1. N dangling bond (two Si back-bonds) with O at the N site, near the polar-face Si<sub>3</sub>N<sub>4</sub>/Al<sub>0.25</sub>Ga<sub>0.75</sub>N interface, 1.8 Å into the amorphous Si3N4 from interface 2, the N face, (000-1), of Al0.25Ga0.75N against Si3N4: TASK (remark: one site in one model; shallow levels aren't counted; the defect moves or rebonds away from this site) thermodynamically stable charge state for E<sub>F</sub> at the Al<sub>0.25</sub>Ga<sub>0.75</sub>N valence band maximum 0.00 e, thermodynamically stable charge state at E<sub>F</sub> = E<sub>CBM</sub> in Al<sub>0.25</sub>Ga<sub>0.75</sub>N -2 e